{"compound": "Ca3Rh(CN)3", "space_group": "P63/m", "system": "temperature: 300", "method": "Boltzmann equation in r2SCAN", "mean lattice thermal conductivity at 300 K by the Boltzmann equation in r2SCAN [W/(m K)]": 1.90}
{"compound": "Rh2UO6", "space_group": "P-31m", "system": "temperature: 300", "method": "Boltzmann equation in r2SCAN+rVV10", "mean lattice thermal conductivity at 300 K by the Boltzmann equation in r2SCAN [W/(m K)]": 29.95}
{"compound": "trigonal Li2Zn2Mo3N6", "space_group": "No. 156", "system": "temperature: 300", "method": "Boltzmann equation in r2SCAN", "mean lattice thermal conductivity at 300 K by the Boltzmann equation in r2SCAN [W/(m K)]": 13.24, "lattice thermal conductivity in its worst direction at 300 K by the Boltzmann equation in r2SCAN [W/(m K)]": 1.10, "ratio of the best direction's lattice thermal conductivity to the worst's at 300 K by the Boltzmann equation in r2SCAN": 17.48, "mean width of the phonons, as a share of their frequency, at 300 K by the Boltzmann equation in r2SCAN [%]": 1.1, "share of the lattice thermal conductivity that is tunnelling between modes at 300 K by the Boltzmann equation in r2SCAN [%]": 2}
{"compound": "orthorhombic CaCl2", "space_group": "No. 58", "system": "temperature: 300", "method": "Boltzmann equation in r2SCAN+rVV10", "mean lattice thermal conductivity at 300 K by the Boltzmann equation in r2SCAN [W/(m K)]": 2.55, "measured": "thermal conductivity = 0.04 W/(cm K)"}